Simulation summary

Within rSCAN, ordered NiGe0.5Si0.5 [Pmn21] is found to have a DOS near E_F (about ±0.4 eV) of 0.296 states/eV per atom.
Within PBEsol, PdNiCo2Fe2 [P3m1] (1 + 1 superlattice) is found to have a formation energy from the elements of 0.10 eV/atom.
A sheet of MoSSe (two layers, parallel, S over Mo) was studied in GLLB-SC, where its calculated band gap equals 1.24 eV.
MoSeTe [P-6m2] was studied in optB88-vdW, where its average electron effective mass equals 0.75 m₀.